DFT results

intermetallic AuAl [P2_12_12_1, No. 19]; DFT (r2SCAN); top edge of the filled d states -4.22 eV